Calculated properties

monoclinic TiCu2Se3 (C2/m) by r²SCANh → V/N 20 Å³ per atom
FeAl4 (Im-3m) by r2SCAN meta-GGA → V/N 17 Å³ per atom